Calculated properties

| Crystal | Functional | Result |
|---|---|---|
| GaN (110) (F-43m) grown on C (110) (Fd-3m) | r2SCAN+rVV10 | smallest cross-interface atomic separation 1.50 angstrom |
| RuO2 (100) (P42/mnm) grown on Ag2SeO4 (111) (Fddd) | r2SCAN+rVV10 | smallest cross-interface atomic separation 2.08 angstrom; interface dipole potential step ΔV 0.29 eV |
| In (101) (I4/mmm) grown on Sr3V2O8 (0001) (R-3m) | r2SCAN+rVV10 | smallest cross-interface atomic separation 2.46 angstrom; interface dipole potential step ΔV 2.12 eV |
| P42/mnm TaO2(100) on R-3m CuGaO2(11-20) | r2SCAN+rVV10 | smallest cross-interface atomic separation 1.82 angstrom; interface dipole potential step ΔV 0.87 eV |
| NbIr3 (110) (Pm-3m) grown on AlInP2 (100) (P-4m2) [zincblende (110)] | r2SCAN+rVV10 | smallest cross-interface atomic separation 2.18 angstrom; interface dipole potential step ΔV -0.25 eV |
| Fm-3m YH2(110) on C2/m As2Te3(001) | r2SCAN+rVV10 | smallest cross-interface atomic separation 2.72 angstrom; interface dipole potential step ΔV -2.35 eV |
| ScAs (100) (Fm-3m) grown on AgGaS2 (110) (I-42d) | r2SCAN+rVV10 | smallest cross-interface atomic separation 2.45 angstrom; interface dipole potential step ΔV -0.82 eV |
| I4/mcm Zr2Ni(101) on P-3m1 SrMg2As2(10-11) | r2SCAN+rVV10 | smallest cross-interface atomic separation 2.48 angstrom; interface dipole potential step ΔV 0.94 eV |
| Fe3C (010) (Pnma) grown on SrCN2 (11-20) (R-3m) | r2SCAN+rVV10 | smallest cross-interface atomic separation 2.02 angstrom; interface dipole potential step ΔV 1.80 eV |
| Al (100) (Fm-3m) grown on GeAsSe (001) (Pnna) | r2SCAN+rVV10 | smallest cross-interface atomic separation 2.45 angstrom; interface dipole potential step ΔV -0.49 eV |
| Pm-3n Nb3Ge(111) on P-3m1 ZrS2(0001) | r2SCAN+rVV10 | smallest cross-interface atomic separation 2.40 angstrom; interface dipole potential step ΔV -1.72 eV |
| CuTe (001) (Pmmn) grown on AlInN2 (010) (Pmc21) [wurtzite (10-10)] | r2SCAN+rVV10 | smallest cross-interface atomic separation 2.82 angstrom; interface dipole potential step ΔV -0.05 eV |
| NbAu2 (10-10) (P6/mmm) grown on RbCl (100) (Fm-3m) | r2SCAN+rVV10 | smallest cross-interface atomic separation 2.63 angstrom; interface dipole potential step ΔV 2.82 eV |
| Pt2Si (112) (I4/mmm) grown on InGaSb2 (100) (P-4m2) [zincblende (110)] | r2SCAN+rVV10 | smallest cross-interface atomic separation 2.61 angstrom; interface dipole potential step ΔV 1.26 eV |
| Fd-3m YRh2(111) on P41212 TeO2(100) | r2SCAN+rVV10 | smallest cross-interface atomic separation 2.09 angstrom; interface dipole potential step ΔV -2.03 eV |
| Fm-3m YB12(110) on F-43m SiC(110) | r2SCAN+rVV10 | smallest cross-interface atomic separation 1.62 angstrom; interface dipole potential step ΔV 0.60 eV |
| V2B3 (010) (Cmcm) grown on AlSb (110) (F-43m) | r2SCAN+rVV10 | smallest cross-interface atomic separation 2.28 angstrom; interface dipole potential step ΔV -0.40 eV |
| Fm-3m ThN(110) on I-42d AgAlSe2(101) | r2SCAN+rVV10 | smallest cross-interface atomic separation 2.25 angstrom; interface dipole potential step ΔV -1.35 eV |
| TiRu (110) (Pm-3m) grown on K3OI (110) (Pm-3m) | r2SCAN+rVV10 | smallest cross-interface atomic separation 3.22 angstrom; interface dipole potential step ΔV 3.09 eV |
| C (0001) (P63/mmc) grown on Te (10-10) (P3121) | r2SCAN+rVV10 | smallest cross-interface atomic separation 3.53 angstrom; interface dipole potential step ΔV -0.25 eV |
| Ba2ZnBi2 (010) (Ibam) grown on BP (100) (F-43m) | r2SCAN+rVV10 | smallest cross-interface atomic separation 2.77 angstrom; interface dipole potential step ΔV -2.98 eV |
| LuPd (100) (Pm-3m) grown on RuIn3 (001) (P42/mnm) | r2SCAN+rVV10 | smallest cross-interface atomic separation 2.78 angstrom; interface dipole potential step ΔV -0.56 eV |
| V (110) (Im-3m) grown on Dy2O3 (110) (Ia-3) | r2SCAN+rVV10 | smallest cross-interface atomic separation 1.88 angstrom; interface dipole potential step ΔV 3.35 eV |
| CoPt (101) (P4/mmm) grown on Mg2Si (111) (Fm-3m) | r2SCAN+rVV10 | smallest cross-interface atomic separation 2.47 angstrom; interface dipole potential step ΔV 2.27 eV |